{"compound": "ZrMnIr", "space_group": "Imma", "system": "+1.5% biaxial strain in the (001) plane, other dimensions held", "method": "DFT (PBEsol)", "mean distance to the nearest neighbour [Å]": 2.657, "shortest distance from Ir to its first shell of neighbours [Å]": 2.562, "longest distance from Ir to its first shell of neighbours [Å]": 3.033}
{"compound": "Sn2As3O10", "space_group": "Cm", "system": "on the lattice of Sn2P3O10", "method": "DFT (r2SCAN)", "mean distance to the nearest neighbour [Å]": 1.749, "mean distance from the As site to its 4 nearest neighbours [Å]": 1.706}
{"compound": "Tl2NbBr2I4", "space_group": "I4/mmm", "system": "lattice fixed to that of Cs2NbBr2I4", "method": "DFT (r2SCAN)", "mean distance to the nearest neighbour [Å]": 2.997, "mean distance from the Tl site to its 12 nearest neighbours [Å]": 4.053}
{"compound": "Na4CdAs2", "space_group": "R-3m", "system": "(0001) biaxial strain, ε∥ = +2.4%, ε⊥ = 0", "method": "hybrid DFT (HSE06)", "mean distance to the nearest neighbour [Å]": 2.805, "shortest distance from As to its first shell of neighbours [Å]": 2.498, "longest distance from As to its first shell of neighbours [Å]": 2.498}
{"compound": "Cr3Al4", "space_group": "I4/mmm", "system": "(001) biaxial strain, ε∥ = -2.4%, ε⊥ = 0", "method": "DFT (PBEsol)", "mean distance to the nearest neighbour [Å]": 2.477, "shortest distance from Cr to its first shell of neighbours [Å]": 2.388, "longest distance from Cr to its first shell of neighbours [Å]": 2.644}
{"compound": "ordered KInS1.5Te0.5", "space_group": "C2", "system": "(010) biaxial strain, ε∥ = +2%, ε⊥ = 0", "method": "hybrid DFT (HSE06)", "mean distance to the nearest neighbour [Å]": 2.689, "shortest distance from Te to its first shell of neighbours [Å]": 2.819, "longest distance from Te to its first shell of neighbours [Å]": 2.819}
{"compound": "KLaSn2O6", "space_group": "I-42m", "system": "+2% biaxial strain in the (001) plane, other dimensions held", "method": "DFT (r2SCAN)", "mean distance to the nearest neighbour [Å]": 2.190, "shortest distance from O to its first shell of neighbours [Å]": 2.065, "longest distance from O to its first shell of neighbours [Å]": 2.098}
{"compound": "MgRuAl", "space_group": "Amm2", "system": "lattice fixed to that of MgRuGa", "method": "DFT (r2SCAN)", "mean distance to the nearest neighbour [Å]": 2.610, "mean distance from the Al site to its 10 nearest neighbours [Å]": 2.715}
{"compound": "Zn6SSe2Te3", "space_group": "Pm", "system": "+3% biaxial strain in the (001) plane, other dimensions held", "method": "DFT (PBEsol)", "mean distance to the nearest neighbour [Å]": 2.493, "shortest distance from Te to its first shell of neighbours [Å]": 2.617, "longest distance from Te to its first shell of neighbours [Å]": 2.714}
{"compound": "RbZnAuTe2", "space_group": "Cmme", "system": "(010) biaxial strain, ε∥ = +2.4%, ε⊥ = 0", "method": "hybrid DFT (HSE06)", "mean distance to the nearest neighbour [Å]": 2.902, "shortest distance from Au to its first shell of neighbours [Å]": 2.602, "longest distance from Au to its first shell of neighbours [Å]": 2.602}
{"compound": "RuTi2O6", "space_group": "P312", "system": "(0001) biaxial strain, ε∥ = +1.5%, ε⊥ = 0", "method": "DFT (r2SCAN)", "mean distance to the nearest neighbour [Å]": 1.986, "shortest distance from Ru to its first shell of neighbours [Å]": 2.002, "longest distance from Ru to its first shell of neighbours [Å]": 2.002}
{"compound": "NbFeIrNi", "space_group": "Pmmm", "system": "magnetic ordering: 120° spiral", "method": "DFT (PBEsol)", "mean distance to the nearest neighbour [Å]": 2.621}
{"compound": "TiMo3Se2Te6", "space_group": "P3m1", "system": "(0001) biaxial strain, ε∥ = -1.5%, ε⊥ = 0", "method": "r2SCAN+rVV10", "mean distance to the nearest neighbour [Å]": 2.659, "shortest distance from Ti to its first shell of neighbours [Å]": 2.519, "longest distance from Ti to its first shell of neighbours [Å]": 2.773}
{"compound": "Fe7Ge", "space_group": "Fm-3m", "system": "lattice fixed to that of Ni7Ge", "method": "DFT (r2SCAN)", "mean distance to the nearest neighbour [Å]": 2.482, "mean distance from the Fe site to its 12 nearest neighbours [Å]": 2.482}
{"compound": "MgHg4S5", "space_group": "P3m1", "system": "-3% uniaxial strain along [1-100], other dimensions held", "method": "DFT (r2SCAN)", "mean distance to the nearest neighbour [Å]": 2.511, "shortest distance from Mg to its first shell of neighbours [Å]": 2.424, "longest distance from Mg to its first shell of neighbours [Å]": 2.472}
{"compound": "In2AlN3", "space_group": "P3m1", "system": "ε = +1.5% along [0001], all other strain components zero", "method": "DFT (r2SCAN)", "mean distance to the nearest neighbour [Å]": 2.028, "shortest distance from N to its first shell of neighbours [Å]": 1.875, "longest distance from N to its first shell of neighbours [Å]": 2.211}
{"compound": "copper aluminate spinel", "system": "ε = +1% along [001], all other strain components zero", "method": "DFT (r2SCAN)", "mean distance to the nearest neighbour [Å]": 1.917, "shortest distance from Al to its first shell of neighbours [Å]": 1.910, "longest distance from Al to its first shell of neighbours [Å]": 1.915}
{"compound": "HgInTeI", "space_group": "P3m1", "system": "(0001) biaxial strain, ε∥ = +1.6%, ε⊥ = 0", "method": "HSE06+D3", "mean distance to the nearest neighbour [Å]": 2.808, "shortest distance from In to its first shell of neighbours [Å]": 2.675, "longest distance from In to its first shell of neighbours [Å]": 2.857}
{"compound": "germanium carbide", "space_group": "R3m", "system": "lattice fixed to that of SiC", "method": "hybrid DFT (HSE06)", "mean distance to the nearest neighbour [Å]": 1.882, "mean distance from the Ge site to its 4 nearest neighbours [Å]": 1.883}
{"compound": "bismuth diselenide", "space_group": "C2/m", "system": "(001) biaxial strain, ε∥ = +1.5%, ε⊥ = 0", "method": "r2SCAN+D3(BJ)", "mean distance to the nearest neighbour [Å]": 2.604, "shortest distance from Se to its first shell of neighbours [Å]": 2.363, "longest distance from Se to its first shell of neighbours [Å]": 2.978}
{"compound": "MnFeZn4", "space_group": "Immm", "system": "[100], [001] shear strain component = +1.12%", "method": "DFT (PBEsol)", "mean distance to the nearest neighbour [Å]": 2.461, "shortest distance from Zn to its first shell of neighbours [Å]": 2.381, "longest distance from Zn to its first shell of neighbours [Å]": 2.734}
{"compound": "La4CoBiSb", "space_group": "Amm2", "system": "ε = +3% along [100], all other strain components zero", "method": "DFT (r2SCAN)", "mean distance to the nearest neighbour [Å]": 2.930, "shortest distance from La to its first shell of neighbours [Å]": 2.491, "longest distance from La to its first shell of neighbours [Å]": 2.933}
{"compound": "vanadium dioxide", "space_group": "I4_1/a", "system": "lattice fixed to that of NbO2", "method": "DFT (r2SCAN)", "mean distance to the nearest neighbour [Å]": 1.789, "mean distance from the V site to its 6 nearest neighbours [Å]": 2.052}
{"compound": "Au3Cu", "space_group": "Pmmn", "system": "+1.6% biaxial strain in the (001) plane, other dimensions held", "method": "DFT (r2SCAN)", "mean distance to the nearest neighbour [Å]": 2.813, "shortest distance from Cu to its first shell of neighbours [Å]": 2.830, "longest distance from Cu to its first shell of neighbours [Å]": 2.903}